{"compound": "clean (110) surface of tungsten in comparison with amorphous SiO2 bearing 4.1 OH per square nanometer", "system": "initial uptake of trimethylaluminium after the inhibitor bis(dimethylamino)dimethylsilane (100 Pa; a layer with a one-molecule gap in each cell wherever it stays), precursor pressure of 10 Pa", "method": "transition-state theory on optB88-vdW//r2SCAN+rVV10 (no better than guessing on published processes)", "remark": "r2SCAN+rVV10 missed its lab check on sticking probabilities; first steps on ideal surfaces, not a film's selectivity; one patch of a glass that a learned potential made; the slab has a lower form; this approach missed its lab check on selectivity; uptake on SiO2 may be too high; uptake on W(110) may be too high", "log10 of the ratio of the uptake rate on W(110) to that on SiO2 at 150 °C": 0.1, "log10 of the ratio of the uptake rate on W(110) to that on SiO2 at 250 °C": 0.4}